Formula & Symmetry & Case & measured & Method & Remark & net spin moment [Bohr magnetons per atom] \\
\hline
Sr$_2$CoGaO$_5$ & Fmmm & - & - & PBE+U & - & 0.0 \\
WCu$_2$Al & Fm$\bar{3}$m & - & - & PBEsol & doubtful & 0.2 \\
Gd$_2$SiWO$_8$ & I$\bar{4}$ & - & - & r²SCAN & - & 1.2 \\
TiSi$_2$C$_2$Sn & P3m1 & P = 8 GPa & - & PBE & - & 0.0 \\
C14 Mo$_2$Co$_3$Si & - & - & - & PBE & - & 0.0 \\
Ru$_2$CoSn & P4$_2$/mmc & - & - & r²SCAN & - & 1.0 \\
MgLaCrO$_4$ & P4/nmm & - & - & r²SCAN & - & 0.0 \\
MnFe$_2$CoNi$_8$ & P4/mmm & - & - & revPBE & - & 1.3 \\
FeSi & Fm$\bar{3}$m & - & FeSi (phase not stated): saturation moment per atom = 0.1 μB (5 K, disordered alloy, per Fe atom, magnetisation measurements) & HSE06 & not the ground state & 1.4 \\
hexagonal Gd2O3 & P-3m1 & - & - & r²SCAN+rVV10 & - & 2.8 \\
CoNiCu & I4mm & +2% (100) biaxial strain & - & PBEsol & - & 0.7 \\
VWS4 & P-3m1, no. 164 & +2% biaxial (0001) strain at constant perpendicular cell length & - & PBE+D3(BJ) & - & 0.1 \\
CoFe & R-3m & started as R-3m & CoFe (CuZn type, Pm-3m): saturation moment per atom = 2.35 μB (0 K, ordered state) & PBE & - & 2.1 \\
SnVS$_4$ & - & 2D slab & - & PBEsol & - & 0.1 \\
CuVTiO4 & C2/m & - & - & PBE+U & - & 0.0 \\
Pd$_3$In$_2$MnO$_8$ & P$\bar{1}$ & - & - & PBE+U & - & 0.3 \\
RuCoNi & I4mm & - & - & LDA & - & 0.4 \\
Y2CoTiO6 & P21/c & - & - & PBE+U & - & 0.0 \\
CaCo2C2O7 & R32 & - & - & r²SCAN & - & 0.0 \\
TaNbCo4 & P-6m2 & spins alternating (11-20) planes & - & PBE & doubtful & 0.0 \\
Sr$_2$MgReO$_6$ & Fm$\bar{3}$m & P = 20 GPa & - & WC & - & 0.0 \\
Cs$_6$Cr$_2$O$_7$ & P2$_1$/c & - & - & r²SCAN & - & 0.0 \\
PtFeNi$_6$ & Fm$\bar{3}$m & -0.75% (001) biaxial strain & - & PBEsol & - & 0.9 \\
GdLaBr$_6$ & - & 2D slab, keeping the GdYBr$_6$ lattice & - & HSE06 & - & 0.9 \\
NiO & R-3m & +3% uniaxial strain along [11-20], other dimensions held & - & LDA & - & 0.0 \\
Mg$_3$NiRhO$_6$ & R$\bar{3}$c & - & - & r²SCAN & - & 0.1 \\
NaMnH$_3$ & Pm$\bar{3}$m & - & - & PBEsol & not the ground state & 0.0 \\
Mn$_6$RuPtO$_2$ & P4/mmm & - & - & PBE & - & 1.9 \\
CoI$_2$ & - & 2D slab & - & PW91 & - & 0.3 \\
Fe$_3$O$_4$ & Fd$\bar{3}$m & - & saturation moment per atom = 0.6 μB (0 K) & PBEsol & not the ground state & 0.9 \\
CoNi2 & P-3m1 & +2.25% shear strain between [1-100] and [0001] & - & r²SCAN+rVV10 & - & 1.1 \\
AlBi2FeO6 & C2/m, #12 & - & - & r²SCAN & - & 0.2 \\